Calculated properties

Crystal, Space group, System, Method, Remark, Result
beta-MoSi2, P6222, "Ge on Si's site, in the growth that favours it most, with chemical potentials relative to the elements of -0.11 eV for Ge and -0.49 eV for Si", r2SCAN with HSE06 band edges, an unsure finite-size correction; the defect may not keep this charge in a larger cell; not checked against measurements, formation energy at the VBM for charge state -2 2.30 eV
"Sn-doped GaN (P63mc, 2.08% of Ga sites substituted, 9.2×10²⁰ cm⁻³)", -, "neutral dopants on a regular lattice, r2SCAN cell of the dopant-free crystal, SOC off", LAK on r2SCAN geometries, the same calculation in HSE06 missed its lab check, calculated change in E_g with doping (host-like valence edge to host-like conduction edge) -0.100 eV
pristine Ru(0001), -, "1-hexene adsorbed, 1.01 nm² surface unit cell", transition-state theory on r2SCAN+rVV10, -, Arrhenius activation energy for molecular desorption (250 °C) 2.22 eV; base-10 logarithm of the Arrhenius A factor for non-dissociative desorption in s⁻¹ at 250 °C 19.3; log10 of the rate coefficient for molecular desorption in s⁻¹ at 150 °C -7.1; log10 of the rate coefficient for molecular desorption in s⁻¹ at 250 °C -2.0; log10 of the rate coefficient for molecular desorption in s⁻¹ at 350 °C 1.4; log10 of the rate coefficient for molecular desorption in s⁻¹ at 450 °C 3.8
alpha-quartz SiO₂, P3₂21, "nitrogen in an interstitial position (Nᵢ), global-minimum configuration found for each charge state", DD-r2SCAN, the supercell may bias an open shell's anisotropy; not checked against measurements, "lowest principal value of the force dipole tensor at defect charge q = 0 (positive when it dilates the crystal) 0.1 eV; intermediate eigenvalue of the elastic dipole tensor in charge state 0 (positive for lattice expansion) 3.3 eV; P_1 in the 0 charge state (elastic dipole principal values ordered P_1 ≥ P_2 ≥ P_3, positive for dilatation of the crystal) 4.5 eV"
vacuum-separated Hf₀.₅Zr₀.₅O₂ (111) slab containing 8 cation planes and constructed from the non-centrosymmetric orthorhombic structure (space group Pca2_1), -, "polar axis c, Hf and Zr in alternate planes, in-plane lattice relaxed, with areas as cut, bare", r2SCAN on r2SCAN+rVV10 geometries, not checked against measurements; includes the effect of the field from its faces' net charge, "surface excess energy per unit area relative to the parent crystal, averaged over both sides 1.497 J/m2; E − E(bulk monoclinic P21/c) 319.7 meV per cation"
the gas-phase reaction Y(iPr)Cl2 → YCl2 + iPr, -, -, a collision-limit estimate on PBE0-D3(BJ), not checked against measurements, "maximum possible log10 k∞ at 200 °C, k∞ in s⁻¹ -7.5; maximum possible log10 k∞ at 300 °C, k∞ in s⁻¹ -2.8; maximum possible log10 k∞ at 400 °C, k∞ in s⁻¹ 0.5"
gas-phase ion-pair formation e⁻ + Ga(MeCp)Me → Ga(MeCp)⁺ + CH3⁻ + e⁻, -, -, PBE0-D3(BJ)//ωB97X-D3(BJ), not checked against measurements, reaction threshold energy from thermochemistry at 0 K 8.20 eV
rutile SnO2, P42/mnm, "interstitial H, charge +1, Cs symmetry, local vibrational mode: the 3rd highest of 3, a bend or wag of H across its bond to O", RPBE at r2SCAN's lattice, -, ν_harm 914 1/cm